Relaxed structures from a DFT study of the gas-phase abstraction Ru(CH2CHCHCH2)(PhEt) + O → Ru(cyclo[C(CHCH3)CHCHCHCHCH])(CH2CHCHCH2) + OH; PhEt: ethylbenzene

They can include metastable forms and fragments. Learned potentials proposed many of the starting structures.

The products' complex (12 C, 16 H, 1 O and 1 Ru atoms, triplet), relaxed in ωB97X-D3(BJ):
30
pbc="F F F"
Ru -0.755 0.749 -0.843
C 0.396 2.451 -1.071
H 1.227 2.449 -1.785
H -0.269 3.318 -1.176
C 0.675 1.923 0.242
H 1.662 1.541 0.51
C -0.4 1.705 1.144
H -0.197 1.075 2.017
C -1.738 1.972 0.796
H -2.533 1.59 1.439
H -1.999 2.823 0.159
C 2.087 -0.413 -1.759
H 2.152 0.134 -2.712
H 2.682 -1.338 -1.868
H 2.578 0.208 -0.995
C 0.642 -0.716 -1.429
H -1.564 0.234 -3.209
H 0.128 -1.222 -2.261
C 0.283 -1.303 -0.13
C -1.077 -1.645 0.093
H -1.76 -1.709 -0.761
C -1.535 -1.98 1.381
H -2.589 -2.235 1.524
C -0.657 -2.001 2.453
H -1.01 -2.268 3.453
C 0.704 -1.696 2.242
H 1.403 -1.736 3.083
C 1.164 -1.345 0.987
H 2.22 -1.104 0.843
O -1.92 0.538 -2.367

The reactants' complex (12 C, 16 H, 1 O and 1 Ru atoms, triplet), relaxed in ωB97X-D3(BJ):
30
pbc="F F F"
Ru 1.177 0.943 0.351
C 1.566 2.735 1.33
H 2.309 2.739 2.132
H 1.714 3.531 0.588
C 0.228 2.328 1.692
H -0.017 2.047 2.721
C -0.72 2.064 0.677
H -1.636 1.539 0.959
C -0.317 2.097 -0.69
H -0.989 1.649 -1.427
H 0.272 2.942 -1.071
C 0.804 -1.086 -2.763
H 1.529 -1.433 -3.514
H 1.059 -0.047 -2.501
H -0.19 -1.084 -3.239
C 0.851 -1.982 -1.524
H 1.872 -1.982 -1.116
H 0.622 -3.023 -1.813
C -0.106 -1.589 -0.414
C -1.456 -1.298 -0.674
H -1.817 -1.293 -1.706
C -2.353 -1.045 0.363
H -3.402 -0.839 0.132
C -1.92 -1.058 1.694
H -2.626 -0.862 2.505
C -0.582 -1.323 1.973
H -0.226 -1.341 3.007
C 0.318 -1.59 0.93
H 1.355 -1.846 1.161
O 2.68 0.108 0.237
